DFT results

an O vacancy near the interface of amorphous Al2O3 on bixbyite In2O3(001), 4.0 Å into the amorphous Al2O3 from interface 1, at a site bonded to 3 Al by HSE (remark: one site in one model; this method missed its lab check) → A_iso(27Al) of the atom with the highest spin population, q = +1 531.0 MHz